Simulation summary

r2SCAN meta-GGA predicts that an O atom (bonded to 1 In, 1 Ga and 1 Zn; 2.86 Å from the defect) at an O vacancy holding one H (charge +1; as H on metal; the missing O was bonded to 2 Ga and 1 Zn; nearest metals Ga at 1.7 Å, Ga at 1.9 Å, Zn at 2.0 Å, In at 3.2 Å and Zn at 3.4 Å) in amorphous InGaZnO_x (In/Ga/Zn molar ratio 1/1/2) (remark: not checked against measurements; a learned potential made the glass; without the cell's charged background, about 0.2 eV higher per unit of positive charge; with the core hole its sign may differ) has an initial-state ΔBE(O 1s) vs. the O mean in the defect-free film of -0.13 eV and a defect-induced initial-state shift in the O 1s binding energy of the same atom of 0.21 eV.